Simulation summary

* Cu₃Hg₂ [C2/m, no. 12]: r²SCAN formation energy 0.2 eV atom⁻¹